Simulation summary

Q: What does r2SCAN give for CdMgTe2 (P-4m2)?
A: The a is 4.611 Å, the unit-cell parameter c is 6.484 Å, the crystal density is 4.722 g/cc, the mean nearest-neighbor separation is 2.807 Å, the min. Mg–1NN distance is 2.795 Å and the largest Mg–ligand distance in the first coordination shell is 2.795 Å.